At the DFT-LDA level, W2SSe2Te [#156] (ordering with P3m1 symmetry, 17% of pairs unlike) (remark: doubtful: it includes the strain energy of another functional's geometry) shows a configurational energy relative to the ordered P3m1 structure containing 22% unlike pairs of -2.116 meV/atom. According to DFT (PBE), Al3InN2As2 [#156] (ordering with P3m1 symmetry, 6% of pairs unlike) has a configurational energy relative to the ordered P3m1 structure containing 22% unlike pairs of 46.48 meV/atom.